| Compound | Space group | Functional | Result |
|---|---|---|---|
| ThSiO4 | I41/amd | r2SCAN (on a learned potential's structures, which DFT didn't relax again where its forces were small, with any size correction from that potential's own relaxations) | copper interstitial migration energy along the most favorable pathway 0.103 eV |
| BaCu3Sb2 | C2/m | r2SCAN meta-GGA | formation energy per atom -0.41 eV atom⁻¹ |